Crystal  System  Method  Remark  Transition level above valence band of Al0.25Ga0.75N (-1/-2) [eV]
two-Si-coordinated N dangling bond with extra F near the interface of Si<sub>3</sub>N<sub>4</sub> and the polar faces of Al<sub>0.25</sub>Ga<sub>0.75</sub>N  3.3 Å inside a-Si<sub>3</sub>N<sub>4</sub>, from interface 1, the metal face (0001) of Al<sub>0.25</sub>Ga<sub>0.75</sub>N against Si<sub>3</sub>N<sub>4</sub>  r2SCAN  one site in one model; a lower structure may be missing; the passivant doesn't stay bonded at the defect; the defect moves or rebonds away from this site; the same calculation in HSE06 missed its lab check  1.44